InGaZnO4 (amorphous, low density, 5.53 g/cm³), O atom (bonded to 3 In and 1 Zn at 2.12 to 2.18 Å), pristine structure from quench run 6; HSE06 on r2SCAN geometries (remark: such values missed their lab check; a learned potential made the glass); NQCC C_Q for ¹⁷O: 2.72 MHz